First-principles data

- ordered Mg$_{0.25}$Cd$_{0.75}$S (space group P$\bar{4}$3m): r²SCAN+rVV10 nearest-neighbour Mg–S distance 2.45 Å, nearest-neighbour Cd–S distance 2.53 Å
- CaCuO$_{2}$ (space group Cmmm): DFT (r2SCAN) nearest-neighbour Cu–O distance 1.93 Å, nearest-neighbour Ca–O distance 2.43 Å
- BaMn$_{3}$O$_{6}$ (space group C2/m): DFT (r2SCAN) nearest-neighbour Mn–O distance 1.87 Å, nearest-neighbour Ba–O distance 2.74 Å
- FeSb2 (space group Pnnm): DFT (r2SCAN) nearest-neighbour Fe–Sb distance 2.59 Å